Within r2SCAN, alpha-SrSiO3 (C2/c) (at 600 K) is found to have a median free path (heat carriers) of 14 nm, a median speed (heat carriers) of 3.1 km/s and a median lifetime (heat carriers) of 3.3 ps.
Within r2SCAN+U, La2ZnCrO6 (P-1) (remark: has imaginary modes) is found to have a most imaginary phonon frequency of -57 cm-1 and a highest phonon frequency of 709 cm-1.
Within HSE06 with spin–orbit coupling, conduction-band electrons in Cu3POSe3 (Cm) is found to have a Seebeck coefficient at 900 K (doping 1e+18 per cm³) of -579 μV/K, a Seebeck coefficient at 900 K (doping 1e+19 per cm³) of -387 μV/K, a Seebeck coefficient at 900 K (doping 1e+20 per cm³) of -224 μV/K and a Seebeck coefficient at 900 K (doping 1e+21 per cm³) of -100 μV/K.
Within r2SCAN and r2SCAN+rVV10, vacancy-ordered double perovskite cesium hexaiodohafnate is found to have an electronic permittivity of 4.04, an ionic permittivity of 3.31, a refractive index of 2.01, a birefringence of 0.000, a reflectance below the gap of 0.113 and an electronic polarisability of 46.6 Å³ per formula unit.
Within HSE06 with spin–orbit coupling, holes in Ba3Te4O11 (P-1) (remark: The holes are so heavy that they may hop rather than move in bands, which the calculation assumes) is found to have a highest power factor over relaxation time (300 K) of 3.5 ×10¹⁰ W/(m K² s), a highest power factor over relaxation time (600 K) of 3.9 ×10¹⁰ W/(m K² s) and a highest power factor over relaxation time (900 K) of 3.5 ×10¹⁰ W/(m K² s).
BaGaAlO4 (C2) was studied in r2SCAN, where its highest phonon frequency equals 902 cm-1, its highest longitudinal phonon frequency at gamma equals 893 cm-1, its mean phonon frequency equals 371 cm-1, its Debye temperature of the mean phonon frequency equals 712 K, its widest phonon gap equals 42 cm-1 and its zero point energy equals 69.1 meV/atom.
Conduction-band electrons in Bi3In5S12 (C2/m) was studied in HSE06 with spin–orbit coupling, where its Seebeck coefficient at 300 K (doping 1e+18 per cm³) equals -552 μV/K, its Seebeck coefficient at 300 K (doping 1e+19 per cm³) equals -354 μV/K, its Seebeck coefficient at 300 K (doping 1e+20 per cm³) equals -160 μV/K and its Seebeck coefficient at 300 K (doping 1e+21 per cm³) equals -33 μV/K.
Holes in PbZrO3 (Pnma) was studied in HSE06 with spin–orbit coupling, where its highest power factor over relaxation time (300 K) equals 13 ×10¹⁰ W/(m K² s), its highest power factor over relaxation time (600 K) equals 31 ×10¹⁰ W/(m K² s) and its highest power factor over relaxation time (900 K) equals 45 ×10¹⁰ W/(m K² s).